DFT results

* elementary reaction cyclo[C(CH2CH3)(SiI3)CHCHCHCH]_ads → cyclo[C(CH2CH3)(SiI2)CHCHCHCH]_ads + I_ads over Ni/Si-terminated NiSi(010) (axis setting b < a < c): r2SCAN+rVV10//rev-vdW-DF2 (remark: not checked against measurements) reaction energy with each species adsorbed separately -2.17 eV
* hydroxylated α-cristobalite SiO2(101) (single silanols, 4.9 OH/nm²), reaction Sn-O-H* + SiH(NMe2)3 → Sn-O-SiH(NMe2)2* + HNMe2 (next cycle's ligand exchange; following O-H* + SnCl4 → O-SnCl3* + HCl and then O-SnCl3* + H2O → O-SnCl2(OH)* + HCl and then O-SnCl2(OH)* + H2O → O-SnCl(OH)2* + HCl and then O-SnCl(OH)2* + H2O → O-Sn(OH)3* + HCl; the grafted Sn is bonded to one O and one OH of the surface), 1.63 nm² cell: HSE06-D3(BJ)//r2SCAN+rVV10 with a ωB97M-V cluster correction (remark: not checked against measurements; the starting surface has a lower form) E(separated products) − E(separated reactants) -1.35 eV, ΔE (separated reactants → adsorbed products, before desorption) -2.07 eV, desorption energy of the gas-phase product 0.73 eV
* surface dissociation step H2(ad) → 2 H(ad) on rhodium(100): r2SCAN+rVV10//rev-vdW-DF2 (remark: not checked against measurements) reaction energy with each species adsorbed separately -1.20 eV
* reaction Si3H8* → SiH3SiHSiH3* + H* on Si-terminated IrSi(011) (axes b < a < c) precovered with 7.6 Si per nm², 1.57 nm² cell: r2SCAN+rVV10//rev-vdW-DF2 (remark: not checked against measurements) reaction energy with each species adsorbed separately -1.40 eV